When dissociative electron attachment to gas-phase GaCl2(PH3) producing GaCl2⁻ and PH3 is calculated with B2GP-PLYP-D3(BJ)//ωB97X-D3(BJ) (remark: not checked against measurements), the thermodynamic energy threshold E_thr at 0 K is -2.53 eV.
When a Br atom (in BrSi; bonded to Si) of reacted SiBr4 (split into BrSi (on Ru) and 3 × Br (on Ru)) on bare (0001)-oriented ruthenium surface (coverage 0.99 per nm²) is calculated with r²SCAN on r²SCAN+rVV10 geometries (remark: other products may be lower), the ground-state q_Bader(Br) is -0.67 e, the final-state Bader charge of Br, including the core-hole charge is -0.05 e and the core-hole-induced increase in the adsorbate's Bader electron count (overestimates CT) is 0.96.
We ran ωB97M-V//PBE0-D3(BJ) on the gas-phase reaction Si(NiPr2)(OMe)3 → Si(NHiPr)(OMe)3 + propene (remark: not checked against measurements) and found that its heat of reaction at 298 K (ΔH, negative if exothermic) is 64.0 kJ mol⁻¹, its reaction Gibbs free energy at 298 K and 1 bar is 5 kJ mol⁻¹, its reaction Gibbs free energy at 500 K and 1 bar is -35 kJ mol⁻¹ and its reaction Gibbs free energy at 700 K and 1 bar is -75 kJ mol⁻¹.
We ran PBEsol ΔSCF on r²SCAN+rVV10 geometries on a C atom (in CH3; bonded to 3 H, and to 3 Mo of the surface; one of 2 alike) of reacted InMe3 (split into CH3In (on Mo) and 2 × CH3 (on Mo)) on bare (110)-oriented molybdenum surface (coverage 0.89 per nm²) (remark: not checked against measurements; other products may be lower) and found that its C 1s binding energy shift with respect to C bound to 3 H and one In in gaseous trimethylindium after addition of the adsorbate-free substrate's work function is -0.44 eV.
We ran r²SCAN on r²SCAN+rVV10 geometries on a C atom (in C6H10; bonded to 2 C, and to O of the surface) of reacted 3-hexyne (inserted into a surface Si-O bond) on SiO2 (amorphous, dried, strained and exposed Si, free OH: 1.4/nm²) (coverage 0.69 per nm²) (remark: one small patch, and a learned potential made the glass; the surface is metastable, as it has a lower form; other products may be lower) and found that its ground-state q_Bader(C) is 0.39 e, its final-state Bader charge of C, including the core-hole charge is -0.59 e and its core-hole-induced increase in the adsorbate's Bader electron count (overestimates CT) is 0.63.
When a free-standing (101) film of 4 cation layers cut from polar orthorhombic (Pca21) Hf0.5Zr0.5O2 (polar axis c, Hf and Zr in alternate planes, bare) is calculated with r²SCAN+rVV10 (remark: not checked against measurements; the k-mesh can miss a band edge), the EA (bulk band edge, positive polar face) is 1.42 eV and the Eea relative to the bulk conduction-band edge (negatively polarised face) is 2.36 eV.
We ran detailed balance with unit sticking on RPBE//rev-vdW-DF2 on CoO(ads) on Co(0001) (remark: the same calculation in rev-vdW-DF2 missed its lab check on binding energies) and found that its log10 of the rate constant for desorption in s⁻¹ at 200 °C is -19.9, its log10 of the rate constant for desorption in s⁻¹ at 300 °C is -13.5 and its log10 of the rate constant for desorption in s⁻¹ at 400 °C is -9.0.
When a metal with a share of the trapped electrons at interstitial H (charge -1; with two electrons trapped on metals) in amorphous 5:1:6 indium-gallium-zinc oxide is calculated with LAK ΔSCF on r²SCAN geometries (remark: not checked against measurements; a learned potential made the glass; without the cell's charged background, about 0.2 eV higher per unit of positive charge; most sites may ionize in a larger cell; some sites aren't minima in HSE06; most sites include a lasting rearrangement of the glass; most sites are probably less stable than at charge +1), the mean In 3d core-level binding-energy shift over 17 In sites (relative to the In mean in the defect-free film) is -0.37 eV, the In 3d CLS (min. of 17 In sites, site BE minus average In BE in the defect-free film) is -0.64 eV, the Eb(In 3d, highest of 17 In sites) − Eb(In 3d, defect-free film mean) is -0.10 eV, the In 3d ⟨ΔEb⟩ over the 9 sites with bonds to 3 O (zero at the mean In binding energy of the film without defects) is -0.39 eV, the In 3d ⟨ΔEb⟩ over the 8 sites with bonds to 4 O (zero at the mean In binding energy of the film without defects) is -0.35 eV and the mean Zn 2p core-level binding-energy shift over 7 Zn sites (relative to the Zn mean in the defect-free film) is -0.15 eV.
We ran ωB97M-V//ωB97X-D3(BJ) on the gas-phase dissociation AlMe2(tBu) → AlMe2 + tBu (remark: not checked against measurements) and found that its ΔE_diss(0 K) is 3.04 eV.
We ran rev-vdW-DF2//r²SCAN+rVV10 on the reaction HfCp(NMe2)3 → Hf(C5H5)(NMe2)2* + NMe2* (HfCp(NMe2)3 = (cyclopentadienyl)tris(dimethylamido)hafnium) at a full inhibitor layer of butyl(dimethylamino)dimethylsilane (bound by SiMe2(nBu)(NMe2) → SiC8H20N* + ½ H2; 1.3 per nm²) on bare Cu(111) (1.48 nm² cell) (remark: not checked against measurements; the inhibitors move aside, over an unknown barrier) and found that its apparent barrier (transition state vs. separated reactants) is 1.00 eV, its energy barrier with respect to the adsorbed state is 1.79 eV, its ETS(inhibited) − ETS(uninhibited), each at its best site is 1.19 eV and its adsorbed-product state energy with respect to the isolated reactants is 0.85 eV.
When a Ga atom (neighbours O at 1.89, 1.96, 1.96 and 1.99 Å; H at 1.62 Å; nearest metal In at 3.21 Å; 1.62 Å from the defect) at an O vacancy holding two H (charge 0; as two H on metals; the missing O was bonded to 3 In and 1 Ga; nearest metals In at 2.2 Å, In at 2.2 Å, In at 2.2 Å, Ga at 2.3 Å and In at 3.1 Å) in amorphous 4:1:1 indium-gallium-zinc oxide is calculated with HSE06 on r²SCAN geometries (remark: such values missed their lab check; a learned potential made the glass), the ⁷¹Ga C_Q is -20.7 MHz and the quadrupolar asymmetry parameter ηQ is 0.29.
When an isolated Rh adatom on Rh(111) with 0.25 ML C is calculated with GGA-PBEsol (remark: the added element's arrangement is assumed), the dTS(ad–C), shortest, lowest-barrier hop is 1.79 Å, the vertical distance above the clean surface's outermost atom at the saddle of the minimum-barrier hop is 1.23 Å, the Bader charge at the saddle point for the most favorable hop is 0.27 e and the adatom spin moment magnitude (Hirshfeld) at the lowest-barrier hopping saddle point is 0.00 μ_B.
When a (001) superlattice composed of the perovskites SrTiO3 and BaTiO3 (2 and 2 cation planes in turn, stress-free, space group Cm, pseudocubic axes a ≤ b, single domain at 0 K and fixed strain) is calculated with LDA (remark: the same calculation in r2SCAN+rVV10 missed its lab check; seems to include a switch that may be irreversible; the cell is polar, so this may be a frozen ferroelectric's response; its symmetry isn't settled; omits the quantum motion that keeps real SrTiO3 non-polar), the relative permittivity perpendicular to the layers, evaluated between ±1 MV/cm is 249, the polarization induced by 1 MV/cm (normal to the layers, in the stiffer sense) is 8.65 μC/cm², the energy density stored at 1 MV/cm (normal to the layers, in the stiffer sense) is 3.68 J/cm³, the polarization induced by 1 MV/cm (normal to the layers, in the softer sense) is 35.34 μC/cm² and the energy density stored at 1 MV/cm (normal to the layers, in the softer sense) is 4.81 J/cm³.
We ran PBE0-D3(BJ) on gaseous Ta(SiMe3)Cl4 and found that its central-atom-to-ligand Ta-Si distance is 2.668 Å, its closest Ta-Cl separation between the central atom and its ligands is 2.273 Å, its r_max(Ta–Cl), central atom to ligand is 2.296 Å, its IAO net atomic charge on the central tantalum atom is 1.10 e and its net Bader charge on the Ta center is 2.06 e.
When NH2⁻ formation from WO(NH2) by gas-phase DEA with loss of neutral WO is calculated with B2GP-PLYP-D3(BJ)//ωB97X-D3(BJ) (remark: not checked against measurements; a ground state's spin is unsure), the thermodynamic energy threshold E_thr at 0 K is 3.23 eV.
When a neutral Nb atom interacting with a neutral Hg atom in vacuum (lowest electronic state found, relative to the separate atoms) is calculated with scalar-relativistic r²SCAN (remark: not checked against measurements), the V(r = 0.8 Å) is 716.9 eV, the V(r = 0.9 Å) is 434.9 eV, the V(r = 1 Å) is 270.7 eV, the V(r = 1.1 Å) is 172.7 eV, the V(r = 1.2 Å) is 112.5 eV and the V(r = 1.3 Å) is 74.42 eV.